{"compound": "DyMn2CuAl2", "space_group": "Pmma", "method": "DFT (PBE)", "lattice constant a [Å]": 7.794, "lattice constant b [Å]": 3.991, "lattice constant c [Å]": 6.612}
{"compound": "Be2Ta", "space_group": "Fd-3m", "measured": "a = 6.51 Å (MgCu2 type), density = 8.95 g/cm³", "method": "DFT (r2SCAN)", "lattice constant a [Å]": 6.508, "density [g/cm³]": 9.589, "mean distance to the nearest neighbour [Å]": 2.433, "shortest distance from Be to its first shell of neighbours [Å]": 2.301, "longest distance from Be to its first shell of neighbours [Å]": 2.301}